Simulation summary

With r²SCAN, we obtain for a vacancy of Hf in monoclinic HfO2 (space group P21/c) (net spin 1 μB at charge -1 and 0 μB at charge -2, in a metastable form at charge -2) (remark: one charge is never the lowest (negative U); one vibration describes it poorly; such values missed their lab check) an effective vibrational energy ħΩ of the charge -1 state along the -1/-2 configuration coordinate of 19 meV, a dimensionless Huang–Rhys coupling constant S for the defect relaxing in charge state -2 from its charge -1 geometry of 56, an effective vibrational energy ħΩ of the charge -2 state along the -1/-2 configuration coordinate of 28 meV and a photoluminescence linewidth at 0 K for recombination of a conduction-band electron with the defect in charge state -1 of 0.49 eV.

With HSE, we obtain for the B_Si defect in alpha-quartz silica (μ_tot(q = +1) = 2 μB, μ_tot(q = 0) = 1 μB, q = +1 in a metastable atomic configuration) (remark: the same atoms are lower as another defect; such values missed their lab check) an effective vibrational energy ħΩ of the charge +1 state along the +1/0 configuration coordinate of 38 meV, a Franck–Condon relaxation energy in charge state 0 after a vertical transition from charge state +1 of 1.29 eV, a dimensionless Huang–Rhys coupling constant S for the defect relaxing in charge state 0 from its charge +1 geometry of 36 and an effective vibrational energy ħΩ of the charge 0 state along the +1/0 configuration coordinate of 29 meV.

With HSE, we obtain for the H_i–O_i center in β-silicon nitride (total magnetic moment 0 μB for q = +1 and 1 μB for q = 0) (remark: one charge is never the lowest (negative U); such values missed their lab check) an effective vibrational energy ħΩ of the charge +1 state along the +1/0 configuration coordinate of 101 meV, a Franck–Condon relaxation energy in charge state 0 after a vertical transition from charge state +1 of 3.97 eV, a dimensionless Huang–Rhys coupling constant S for the defect relaxing in charge state 0 from its charge +1 geometry of 57 and an effective vibrational energy ħΩ of the charge 0 state along the +1/0 configuration coordinate of 69 meV.

Calculations on the V_In–V_O center in IGZO (space group P2/m, #10) (cation-ordered, In site with 6 O neighbours (mean 2.19 Å) and O site with 3 In + 1 Zn neighbours (mean 2.12 Å), moment 2 μB in charge state +1 and 1 μB in charge state 0) with HSE (remark: one charge is never the lowest (negative U); such values missed their lab check) yield an effective vibrational energy ħΩ of the charge +1 state along the +1/0 configuration coordinate of 24 meV, a Franck–Condon relaxation energy in charge state 0 after a vertical transition from charge state +1 of 1.26 eV, a dimensionless Huang–Rhys coupling constant S for the defect relaxing in charge state 0 from its charge +1 geometry of 38 and an effective vibrational energy ħΩ of the charge 0 state along the +1/0 configuration coordinate of 29 meV.

With r²SCAN, we obtain for the V_O defect in zinc oxide (total magnetic moment 1 μB for q = +1 and 0 μB for q = 0) (remark: one charge is never the lowest (negative U); such values missed their lab check) an effective vibrational energy ħΩ of the charge +1 state along the +1/0 configuration coordinate of 12 meV, a Franck–Condon relaxation energy in charge state 0 after a vertical transition from charge state +1 of 1.00 eV, a dimensionless Huang–Rhys coupling constant S for the defect relaxing in charge state 0 from its charge +1 geometry of 44 and an effective vibrational energy ħΩ of the charge 0 state along the +1/0 configuration coordinate of 19 meV.

With r²SCAN, we obtain for the Be_In defect in c-indium oxide (In site with 6 O ligands, mean bond length 2.19 Å, net spin moment 2 μB when the charge is +1 and 1 μB when it is 0) (remark: the same atoms are lower as another defect; such values missed their lab check) an effective vibrational energy ħΩ of the charge +1 state along the +1/0 configuration coordinate of 25 meV, a Franck–Condon relaxation energy in charge state 0 after a vertical transition from charge state +1 of 0.65 eV, a dimensionless Huang–Rhys coupling constant S for the defect relaxing in charge state 0 from its charge +1 geometry of 17, an effective vibrational energy ħΩ of the charge 0 state along the +1/0 configuration coordinate of 32 meV and a photoluminescence linewidth at 0 K for recombination of a conduction-band electron with the defect in charge state +1 of 0.35 eV.